Calculated properties

formula	space group	case	method	remark	result
amorphous In-Ga-Zn oxide (In:Ga:Zn = 1:1:4)	-	Ga atom (bonded to 4 O; 3.93 Å from the defect) at an O vacancy (charge 0; the missing O was bonded to 1 In, 1 Ga and 1 Zn; nearest metals In at 1.1 Å, Zn at 1.8 Å, Ga at 2.9 Å, Zn at 3.1 Å and Zn at 3.3 Å)	HSE06 on r2SCAN geometries	such values missed their lab check; a learned potential made the glass	⁷¹Ga NMR quadrupolar coupling parameter C_Q -15.6 MHz
amorphous In-Zn oxide (In:Zn = 2:1)	-	O atom (bonded to 4 In; 3.58 Å from the defect) at an O vacancy holding one H (charge +1; as H on metal; the missing O was bonded to 3 In; nearest metals In at 2.0 Å, In at 2.1 Å, In at 2.8 Å, In at 3.3 Å and In at 3.7 Å)	r²SCAN	not checked against measurements; a learned potential made the glass; without the cell's charged background, about 0.2 eV higher per unit of positive charge; with the core hole its sign may differ	initial-state O 1s core-level shift (CLS) from the mean O binding energy in the defect-free film 0.50 eV; initial-state ΔBE(O 1s) vs. the same atom without the defect 0.01 eV
wurtzite AlN doped with 25% Lu on the cation sites	-	cell relaxed to zero stress, single Al36Lu12N48 SQS, all units switched together via the layered hexagonal phase	LDA	not checked against measurements	transition-state energy for polarization switching, relative to the initial polar state 149.2 meV per formula unit; energy of the switched state referenced to the as-built state, dopants staying on the same sites 7.0 meV per formula unit; Ps = ΔP/2 along the c axis 115.7 μC/cm²
H-terminated Ge(100)-(2×1), one H per surface dimer atom	-	reaction Ge-H* + Ge2H6 → Ge-GeH2(GeH3)* + H2, lateral cell area 1.28 nm², under 10 Pa of gas	transition-state theory on optB88-vdW//r2SCAN+rVV10	r2SCAN+rVV10 missed its lab check on sticking probabilities; a lower path may exist	kB T² d ln k/dT for the reaction from the adsorbed state at 250 °C 1.45 eV; log10 of the forward rate constant from the adsorbed state (s⁻¹) at 250 °C -1.7; common logarithm of the rate coefficient for the reverse process (per second) at 250 °C -8.6; decadic logarithm of the reaction probability per incident molecule at 250 °C -14.0
aqueous cleavage of the Ga-O bond of Ga(OH)2(H2O)-OSi(OH)3 (a cluster model of a silicate of Ga) by water	-	neat H₂O, hydrolytic route, 3 added explicit H₂O	B3LYP-D4/C-PCM	this method missed its lab check; rough, as its top isn't a saddle; the metal has fewer neighbors than in many solids, so may react far more easily than its film; the metal may hold too few waters; ωB97M-V's barriers on metals are below measured ones; forms with a further bridge, which can be much lower, were left out	ΔG at 25 °C from the lower to the upper of the two points defining the ωB97M-V barrier 39.3 kJ mol⁻¹
O-loss channel forming RuH2⁻ in DEA to gaseous Ru(O)H2	-	-	PBE0-D3(BJ)//ωB97X-D3(BJ)	not checked against measurements	thermodynamic threshold energy at 0 K 4.07 eV
CF3CH2⁺ (rearranged) + F + 2e⁻ channel in the electron ionization of gas-phase CH2FCF3	-	parent molecule: 1,1,1,2-tetrafluoroethane	B2GP-PLYP-D3(BJ)//ωB97X-D3(BJ)	this method's mean absolute error is over its lab check's limit	thermodynamic threshold energy at 0 K 13.59 eV
dissociation of adsorbed SiH2Cl2 into adsorbed SiH2Cl and Cl on W(110)	-	-	optB88-vdW//rev-vdW-DF2	not checked against measurements	reaction energy relative to isolated adsorbed species, without coadsorbate interactions -0.77 eV
aqueous cleavage of the Si-O bond of Si(OH)2-O in the ring Si(OH)2O(SiH2O)4 (a cluster model of SiO2) by HF	-	plus 3 explicit H2O, etchant conc. 1 M, proceeding associatively	LC-ωPBE-D3(BJ)/SMD//B3LYP-D4	this method missed its lab check	free energy of activation ΔG_act (25 °C, max. rise from reactants or any prior minimum) 48.9 kJ mol⁻¹; common logarithm of the transition-state theory (TST) rate per bond per second in 1 molar etchant at 25 °C 4.2
Ca2MgPd2	Immm	-	LAK	not checked against measurements	specific Sharvin conductance, (001) plane 0.438 ×10¹⁵ S/m²; specific Sharvin conductance, (100) plane 0.546 ×10¹⁵ S/m²; specific Sharvin conductance, (010) plane 0.519 ×10¹⁵ S/m²; specific Sharvin conductance, (110) plane 0.554 ×10¹⁵ S/m²; specific Sharvin conductance, (101) plane 0.561 ×10¹⁵ S/m²; specific Sharvin conductance, (011) plane 0.514 ×10¹⁵ S/m²
ZrBi	Cmcm	relaxed using the r2SCAN functional, a the shortest axis and c the longest	HSE06 + Boltzmann transport with a constant mean free path	the same calculation in r2SCAN missed its lab check	apparent carrier concentration from the magnitude of the mean Hall coefficient at 295 K 1.17 ×10²² cm⁻³; Hall mobility at 295 K divided by the mean free path in nm 1.71 cm²/Vs
hydroxylated α-Al2O3(0001) with a bridging OH density of 15.3 nm⁻²	-	gain peak (mostly the rock of CH3 bonded to N) in the infrared difference spectrum (after less before, reacting groups only, field normal to the surface, 20 cm-1 line width) of the step O-H* + SiMe2(NMe2)2 → O-SiMe2(NMe2)* + HNMe2, simulation cell of 1.4 nm²	r2SCAN+rVV10	not checked against measurements; the product may have lower forms	ΔIIR gained per cell (equal-height single line) 4.7 km/mol
H-covered diamond(111)	-	reaction H* + H* → H2(g) (recombinative desorption) at two neighbouring top atoms (C-H and C-H), simulation cell of area 0.88 nm²	HSE06-D3(BJ)//r2SCAN+rVV10	not checked against measurements	reaction energy ΔE with the products at infinite separation 4.38 eV
gas-phase reaction Ta(NMe2)5 + H2 → TaH(NMe2)4 + HNMe2	-	-	transition-state theory on ωB97M-V//PBE0-D3(BJ)	not checked against measurements	log10 of the pseudo-first-order rate constant in s⁻¹ at 100 Pa of co-reactant and 200 °C -6.7; log10 of the pseudo-first-order rate constant in s⁻¹ at 100 Pa of co-reactant and 300 °C -4.9; log10 of the pseudo-first-order rate constant in s⁻¹ at 100 Pa of co-reactant and 400 °C -3.6
gas-phase dissociative electron attachment e⁻ + SiMe2F → SiMeF⁻ + CH3	-	-	ωB97M-V//ωB97X-D3(BJ)	not checked against measurements	thermodynamic threshold energy at 0 K 1.95 eV
beta-Si3N4	P63/m	Au on Si's site	DD-RSH-CAM	-	minimum Au–N interatomic distance in charge state -1 2.01 Å; off-center distance of the Au dopant, charge state -1 0.23 Å; minimum Au–N interatomic distance in charge state -2 2.05 Å; off-center distance of the Au dopant, charge state -2 0.15 Å; minimum Au–N interatomic distance in charge state -3 2.01 Å; off-center distance of the Au dopant, charge state -3 0.58 Å
amorphous SiO2 with 4.1 OH per nm²	-	band of the bend of OH bonded to Si (the lower in wavenumber of 2 such; one mode per cell) at the reacting site after the step O-H* + O-SiMe2(NMe2)* → (O)2SiMe2* + HNMe2 (earlier: SiMe2(NMe2)2 binds at O-H and loses NMe2 as HNMe2), 1.5 nm² cell	rev-vdW-DF2	such values missed their lab check in r2SCAN+rVV10; one small patch, and a learned potential made the glass; the product may have lower forms	wave number (harmonic) 830 cm-1
wurtzite ZnO	P63mc	H on O's site, charge +1, no free-carrier scattering, 1e20 defects/cm³, averaged over directions	HSE06 (partly with r2SCAN force constants) + T-matrix and Boltzmann transport	the same calculation in r2SCAN missed its lab check on dopants that give free carriers; rough, as an atom is too loosely held to be harmonic	lattice thermal conductivity κL at 300 K in the mass-only approximation for defect scattering 53.7 W m⁻¹ K⁻¹
single V adatom on a free-standing pristine 1H-WS2 monolayer	-	adsorption site, 81-atom periodic sheet	HSE06+rVV10 on r2SCAN+rVV10 geometries	-	ε_HOMO relative to E_vac on the atom's side -4.49 eV; LUMO energy relative to the vacuum level on the atom's side -3.48 eV
amorphous HfO2 with 6.7 OH per 100 Å² of surface	-	reaction O-H* + Hf(NEtMe)4 → O-Hf(NEtMe)3* + HNEtMe (Hf(NEtMe)4 = tetrakis(ethylmethylamido)hafnium) at a full inhibitor layer of bis(dimethylamino)dimethylsilane (bound by SiMe2(NMe2)2 + H* → SiC4H12N* + C2H7N; 1.7 per nm²), supercell area of 1.19 nm²	r2SCAN+rVV10	a surface atom is drawn up, over an unknown barrier; an unconfirmed saddle; one patch of a glass that a learned potential made	reacting H-N distance at the transition state 1.49 Å; reacting Hf-O distance at the transition state 2.26 Å; reacting O-H distance at the transition state 1.11 Å; reacting Hf-N distance at the transition state 2.24 Å
4H-carborundum	-	Mn at the Si position (Mn_Si), 4H polytype, charge -1, spin 2, on the quasi-cubic site of Si, about Cs symmetry, nucleus: C with 3 Si at 1.85 to 1.87 Å and 1 Mn at 2.01 Å, 2.01 Å from the atom with the most spin	r2SCAN on HSE06 geometries	-	N↑ − N↓ in the atom's Voronoi cell -0.094 electrons
O dangling bond (backed by two Hf) with Cl in place of the O near the interface of amorphous HfO2 on monolayer WSe2	-	distance from interface 1 into the amorphous HfO2: 1.1 Å	r2SCAN+rVV10	one site in one model; shallow levels aren't counted	thermodynamically stable charge state over the entire 1L-WSe2 band gap 0.00 e
niobium monoarsenide	I41md	freestanding 0.59 nm (001) film, asymmetrically terminated, 4 atomic layers with Nb topmost, temperature 300 K, transport axis: in-plane <100> with the larger conductance, atomic-sphere-projected	r²SCAN	magnetic here, unlike the bulk, perhaps spuriously	G_layer/G_total (ballistic, layer 1 from the top, Nb) 53.8 %; G_layer/G_total (ballistic, layer 2 from the top, As) 5.7 %; G_layer/G_total (ballistic, layer 3 from the top, Nb) 24.8 %; G_layer/G_total (ballistic, layer 4 from the top, As) 15.7 %
H-covered Si(110) with one adatom bound to each topmost Si	-	etch step (*Si)(*SiH)SiF2 + HF(g) + H2O(g) → (*SiH)SiF3 + *SiH + H2O(g) (HF breaking the Si-Si back bond, with H2O as the proton's relay; once the site has reacted with 1 HF), in-plane cell area of 1.25 nm²	transition-state theory on HSE06-D3(BJ)//r2SCAN+rVV10 with a ωB97M-V cluster correction	r2SCAN+rVV10 missed its lab check on barriers	log10 of the rate constant in s⁻¹ for passage from the adsorbed state through the TS at 25 °C -2.4; log10 of the rate constant in s⁻¹ for passage from the adsorbed state through the TS at 250 °C 3.0; log10 of the rate constant in s⁻¹ for passage from the adsorbed state through the TS at 600 °C 5.7
boron nitride	F-43m	native B interstitial (B_i), charge 0, spin 1/2, about C2v symmetry, nucleus: B with 4 N at 1.52 to 1.57 Å, 4.51 Å from the atom with the most spin, mean of 4 alike	r2SCAN on HSE06 geometries	in a test radical the isotropic part was over 25% off the all-electron value	¹¹B Fermi contact term A_iso 5.95 MHz; dipolar hyperfine coupling T of ¹¹B (A∥ = a_iso + 2T) 0.73 MHz
amorphous InGaZnO4 (a-InGaZnO4)	-	In atom (neighbours O at 2.05, 2.11, 2.12, 2.27 and 2.33 Å; nearest metal Zn at 3.10 Å; 2.47 Å from the defect) at interstitial H (charge 0; as H on metal; nearest metals Zn at 1.8 Å, Zn at 2.4 Å, Ga at 2.4 Å, In at 2.5 Å and In at 2.9 Å)	LAK on r2SCAN geometries	a learned potential made the glass; the isotropic part lacks core polarization; this form is never the stable one in HSE06	isotropic hyperfine constant A_iso of ¹¹⁵In -90.0 MHz; principal ¹¹⁵In hyperfine coupling constant of least magnitude -83.0 MHz; principal ¹¹⁵In hyperfine coupling constant of intermediate magnitude -92.0 MHz; largest-magnitude eigenvalue of the In-115 hyperfine matrix -95.0 MHz
reaction Ru(CH2CHCH2)2(cod)(g) + 3 H2(g) → Ru(s) + 7 C2H4(g)	-	cod: 1,5-cyclooctadiene	ωB97M(2) with measured sublimation enthalpies	the same calculation in ωB97M-V missed its lab check	298 K reaction enthalpy 2.14 eV
the gas-phase dissociation HfCl2(OEt)⁺ → HfCl(OEt) + Cl⁺	-	-	ωB97M-V//ωB97X-D3(BJ)	not checked against measurements; the spin-orbit correction may lower a closed shell slightly too much	energy of dissociation at 0 K 10.98 eV
amorphous In-Ga-Zn oxide (In:Ga:Zn = 3:2:1)	-	O atom (bonded to 1 In and 2 Ga; 2.52 Å from the defect) at interstitial H (charge -1; as a hydroxyl; nearest metals Ga at 2.4 Å, In at 2.8 Å, In at 2.9 Å, In at 3.1 Å and Ga at 3.1 Å)	LAK on r2SCAN geometries	such values missed their lab check; a learned potential made the glass; metals trap two of the electrons, and in HSE06 such forms are almost never as stable as charge +1; includes a lasting rearrangement of the glass	NQCC C_Q for ¹⁷O 4.54 MHz
Mo(CH3)Cl2 adsorbed on Mo(110)	-	-	rev-vdW-DF2	some starts fell apart, so it may be short-lived	net Bader charge of the adsorbate -1.28 e; work function change upon adsorption at one adsorbate per 1.12 nm² -0.63 eV; wavenumber of the stiffest harmonic adsorbate mode 2940 cm-1
tungstic oxide	P21/c	Ta at the W position (Ta_W)	r²SCAN	this charge state isn't settled	minimum Ta–O interatomic distance in charge state +2 1.84 Å; off-center distance of the Ta dopant, charge state +2 0.56 Å; minimum Ta–O interatomic distance in charge state -1 1.83 Å; off-center distance of the Ta dopant, charge state -1 0.03 Å
fourth intermediate in the aqueous cleavage of the Si-N bond of Si(NH2)2(OH)-NHSiH3 (a cluster model of silicon nitride) by water (helped by H3PO4)	-	3 further explicit waters, etchant at 1 mol/L, associative path; at this point: adduct	B3LYP-D4/C-PCM	-	interatomic distance r(Si-N) for the bond to the departing group 1.852 Å